Calculated properties

Compound, Symmetry, Case, Method, Result
C2Ge2HfSi3, "P3m1, No. 156", at 6 GPa, rev-vdW-DF2, a-axis length 3.011 Å; unit-cell parameter c 14.84 Å; volumetric mass density 6.157 g/cm³; mean nearest-neighbor separation 2.122 Å
ordered Hf0.5Zr0.5O2, "P-4m2, No. 115", +1.6% biaxial strain in the (001) plane, DFT (PBEsol), calculated minimum direct band gap 3.972 eV
WSSe, P-6m2, P-6m2 order with 0% unlike pairs, PBE+D3(BJ), a-axis length 3.214 Å; unit-cell parameter c 12.46 Å; volumetric mass density 8.780 g/cm³; mean nearest-neighbor separation 2.473 Å
MoS2Se2W, "P3m1, No. 156", at 1.5 GPa, GLLB-SC, direction-averaged hole mass mh (harmonic mean) 0.770 m0